Computed values

Calculations on the (010) In1 Pt1 Sn1 surface [Pmmn, orthorhombic] (4.5 Å thin film) with MACE-MPA-0 (machine-learned potential) yield a specific surface energy of 0.66 J m-2.
Calculations on the (100) Ge1 O4 Sn1 surface [Cmmm, orthorhombic] (13.1 Å thin film) with PBE yield a specific surface energy of 0.93 J m-2.
With MACE-MPA-0 (machine-learned potential), we obtain for the (010) surface of ZrNbZn2 [Amm2] (6.3 Å film) a specific surface energy of 1.52 J m-2.
With PET-OMat-S+D3(BJ) (machine-learned potential), we obtain for the (010) surface of Y2GaAlN4 [Cm] (8.7 Å film) a specific surface energy of 1.00 J m-2.